Computed values

According to HSE06 hybrid DFT, Be4H7F in Pmn2_1 has a calculated band gap of 7.16 eV.
At the HSE06 hybrid DFT level, NaHgMnCl5 in C2/c shows a calculated band gap of 3.22 eV.
At the r2SCAN meta-GGA level, BaPr2In2O7 in P42/mnm (remark: 4f levels left out) shows a calculated band gap of 3.21 eV.
According to GW (G₀W₀@r2SCAN), Ca2Ga2O5 in Ima2 has a calculated band gap of 4.79 eV.
According to HSE06 hybrid DFT, KMoP2O7 in P21/c has a calculated band gap of 4.14 eV.
According to HSE06 hybrid DFT, BaTaSbS6 in P312 has a calculated band gap of 0.94 eV.
At the r2SCAN meta-GGA level, Pd4Pt5Ge4 in I4/m shows a calculated band gap of 0.00 eV.
At the HSE06 hybrid DFT level, Cu2FeV3(PO4)6 in P1 shows a calculated band gap of 0.11 eV.